Task: estimate the G0W0 with the Bethe-Salpeter equation (from r2SCAN) result for KCdCl₃ in Pnma, No. 62.
Answer: lowest direct exciton energy (G0W0+BSE) 5.75 eV and theoretical electron–hole binding energy counted in the optical gap E_opt 0.73 eV

Task: estimate the G0W0 with the Bethe-Salpeter equation (from r2SCAN) result for Cs₃PO₃S in P2₁/m, No. 11.
Answer: lowest direct exciton energy (G0W0+BSE) 4.77 eV and theoretical electron–hole binding energy counted in the optical gap E_opt 0.81 eV

Q: What does G0W0 with the Bethe-Salpeter equation (from r2SCAN) give for Cs2NiO4 in Pnma?
A: The lowest direct exciton energy (G0W0+BSE) is 0.34 eV and the binding energy of the lowest-lying singlet exciton with one-shot GW energies is 2.38 eV.

Task: estimate the G0W0 with the Bethe-Salpeter equation (from r2SCAN) result for K₂LiAlH₆ in R3̄m, No. 166.
Answer: lowest direct exciton energy (G0W0+BSE) 5.08 eV and theoretical electron–hole binding energy counted in the optical gap E_opt 0.58 eV

Task: estimate the G0W0 with the Bethe-Salpeter equation (from r2SCAN) result for rock salt SrO.
Answer: lowest direct exciton energy (G0W0+BSE) 5.24 eV and theoretical electron–hole binding energy counted in the optical gap E_opt 0.50 eV

Q: What does G0W0 with the Bethe-Salpeter equation (from r2SCAN) give for SrZn(CN₂)₂ in I4̄2d, No. 122?
A: The lowest direct exciton energy (G0W0+BSE) is 5.40 eV and the theoretical electron–hole binding energy counted in the optical gap E_opt is 0.98 eV.

Q: What does G0W0 with the Bethe-Salpeter equation (from r2SCAN) give for Li₂SrH₄ in Cmmm, No. 65?
A: The lowest direct exciton energy (G0W0+BSE) is 3.17 eV and the theoretical electron–hole binding energy counted in the optical gap E_opt is 0.42 eV.

Q: What does G0W0 with the Wannier-Mott model (from r2SCAN) give for Tl3BSe3 in P21/m?
A: The lowest direct exciton energy (G0W0+BSE) is 2.13 eV.

Q: What does G0W0 with the Wannier-Mott model (from r2SCAN) give for Sr3Ga4O9 in P-1?
A: The lowest direct exciton energy (G0W0+BSE) is 5.09 eV.

Q: What does G0W0 with the Bethe-Salpeter equation (from r2SCAN) give for Ba2MgB6O12 in R-3m?
A: The lowest direct exciton energy (G0W0+BSE) is 7.69 eV and the theoretical electron–hole binding energy counted in the optical gap E_opt is 1.09 eV.

Q: What does G0W0 with the Bethe-Salpeter equation (from r2SCAN) give for Ba₂SrCl₆ in Immm, No. 71?
A: The lowest direct exciton energy (G0W0+BSE) is 7.40 eV and the theoretical electron–hole binding energy counted in the optical gap E_opt is 0.92 eV.

Q: What does G0W0 with the Bethe-Salpeter equation (from r2SCAN) give for RbGeH₃ in P2₁/m, No. 11?
A: The lowest direct exciton energy (G0W0+BSE) is 3.96 eV and the theoretical electron–hole binding energy counted in the optical gap E_opt is 0.61 eV.

Q: What does G0W0 with the Bethe-Salpeter equation (from r2SCAN) give for CsNaBr₂ in P4/mmm, No. 123?
A: The lowest direct exciton energy (G0W0+BSE) is 5.66 eV and the theoretical electron–hole binding energy counted in the optical gap E_opt is 0.82 eV.

Q: What does G0W0 with the Bethe-Salpeter equation (from r2SCAN) give for gurimite (Ba₃V₂O₈)?
A: The lowest direct exciton energy (G0W0+BSE) is 4.22 eV and the theoretical electron–hole binding energy counted in the optical gap E_opt is 2.12 eV.

Q: What does G0W0 with the Bethe-Salpeter equation (from r2SCAN) give for ScHS₂ in Cmc2₁, No. 36?
A: The lowest direct exciton energy (G0W0+BSE) is 3.19 eV and the theoretical electron–hole binding energy counted in the optical gap E_opt is 0.35 eV.

Q: What does G0W0 with the Bethe-Salpeter equation (from r2SCAN) give for rhombohedral perovskite LaAlO₃?
A: The lowest direct exciton energy (G0W0+BSE) is 5.81 eV and the theoretical electron–hole binding energy counted in the optical gap E_opt is 0.33 eV.

Q: What does G0W0 with the Wannier-Mott model (from r2SCAN) give for LaNb₃O₆ in P6̄2m, No. 189?
A: The lowest direct exciton energy (G0W0+BSE) is 2.42 eV.

Task: estimate the G0W0 with the Bethe-Salpeter equation (from r2SCAN) result for monoclinic YNbO₄.
Answer: lowest direct exciton energy (G0W0+BSE) 4.87 eV and theoretical electron–hole binding energy counted in the optical gap E_opt 0.94 eV

Q: What does G0W0 with the Bethe-Salpeter equation (from r2SCAN) give for Sc₂(SO₃)₃ in P6₃/m, No. 176?
A: The lowest direct exciton energy (G0W0+BSE) is 5.64 eV and the theoretical electron–hole binding energy counted in the optical gap E_opt is 1.24 eV.

Task: estimate the G0W0 with the Bethe-Salpeter equation (from r2SCAN) result for Sr2BN2Cl in R-3m.
Answer: lowest direct exciton energy (G0W0+BSE) 4.10 eV and theoretical electron–hole binding energy counted in the optical gap E_opt 0.82 eV

Q: What does G0W0 with the Bethe-Salpeter equation (from r2SCAN) give for natisite-type Li₂TiSiO₅?
A: The lowest direct exciton energy (G0W0+BSE) is 5.12 eV and the theoretical electron–hole binding energy counted in the optical gap E_opt is 1.65 eV.

Q: What does G0W0 with the Bethe-Salpeter equation (from r2SCAN) give for Sc(SO₄)Br in P4/nmm, No. 129?
A: The lowest direct exciton energy (G0W0+BSE) is 5.39 eV and the theoretical electron–hole binding energy counted in the optical gap E_opt is 1.63 eV.

Task: estimate the G0W0 with the Bethe-Salpeter equation (from r2SCAN) result for Sc₂O₂(SO₄) in I4̄2m, No. 121.
Answer: lowest direct exciton energy (G0W0+BSE) 6.53 eV and theoretical electron–hole binding energy counted in the optical gap E_opt 0.66 eV

Task: estimate the G0W0 with the Bethe-Salpeter equation (from r2SCAN) result for BaSiB₂O₆ in P1, No. 1.
Answer: lowest direct exciton energy (G0W0+BSE) 8.16 eV and theoretical electron–hole binding energy counted in the optical gap E_opt 0.89 eV